r²SCAN shifted to the HSE06 gap gives La2MgNbO6 (space group No. 14) a refractive index (589 nm, 7° from c) of 1.56, a real part of the refractive index for E ∥ b at 589 nm of 1.88 and a refractive index at 589 nm nearly normal to the bc plane of 1.76.